CdRhNiHg (space group F-43m), on the lattice of CdRhNiIn by r2SCAN => lowest optical-branch frequency at the BZ center (negative for an imaginary mode) 131.4 cm^-1
CaSnN2 (space group I-42d) by r2SCAN+D3(BJ)-ATM => lowest optical-branch frequency at the BZ center (negative for an imaginary mode) 156.5 cm^-1, mean clamped-ion dielectric constant 5.773, zero-frequency electronic refractive index (directional average) 2.403
PtAu4 (space group I4/m), +1.5% biaxial strain in the (100) plane, other dimensions held by r2SCAN => lowest optical-branch frequency at the BZ center (negative for an imaginary mode) 65.80 cm^-1
TiPd2 (space group I4/mmm), +2% uniaxial strain along [100] by r2SCAN => lowest optical-branch frequency at the BZ center (negative for an imaginary mode) 134.7 cm^-1
Cs2ZnGeTe4 (space group I-42m), on the lattice of Cs2ZnSnTe4 by PBEsol => lowest optical-branch frequency at the BZ center (negative for an imaginary mode) 36.38 cm^-1
Pt3CuAl2 (space group P3m1), on the lattice of Ag3CuAl2 by PBEsol => lowest optical-branch frequency at the BZ center (negative for an imaginary mode) 17.89 cm^-1
Ta2W3Ni (space group R-3m) by MACE-MPA-0 (machine-learned potential) => lowest optical-branch frequency at the BZ center (negative for an imaginary mode) 64.78 cm^-1
Ba2GaTaO6 (space group Fm-3m) by PBEsol => lowest optical-branch frequency at the BZ center (negative for an imaginary mode) 126.1 cm^-1, mean clamped-ion dielectric constant 4.890, κl,avg (300 K) 7.421 W/m·K, average lattice thermal conductivity of the isotopically pure crystal at 300 K 7.450 W/m·K, zero-frequency electronic refractive index (directional average) 2.211, birefringence n∥ − n⊥ relative to the optic axis 0.000